Computed values

- NH$_2$ on ruthenium(10$\bar{1}$5) with a Me-amd precoverage of 2.4 per nm², 1.69 nm² cell, Me-amd: N,N'-dimethylacetamidinate: RPBE//rev-vdW-DF2 (remark: the same calculation in rev-vdW-DF2 missed its lab check on clean surfaces; the clean surface's cell may differ in width) change in adsorption energy from the clean surface (positive if weaker) 0.95 eV
- MoH2Cp2 adsorbed on Mo(110) precovered with 11.4 O per nm², surface cell area 1.75 nm²: optB88-vdW//rev-vdW-DF2 (remark: the same calculation in rev-vdW-DF2 missed its lab check on clean surfaces; an adsorbate's ring lies on the surface, and has nearly left its metal; an adsorbed state may be short-lived; it may split as it lands; the layer has a lower arrangement that the search missed) change in adsorption energy from the clean surface (positive if weaker) 2.20 eV
- RhCl3 on Rh(111) with 7.0 preadsorbed CH3 per nm², slab area 1.01 × 10⁻¹⁴ cm² per cell: optB88-vdW//rev-vdW-DF2 (remark: the same calculation in rev-vdW-DF2 missed its lab check on clean surfaces; an adsorbed state may be short-lived; it may split as it lands) change in adsorption energy from the clean surface (positive if weaker) 1.16 eV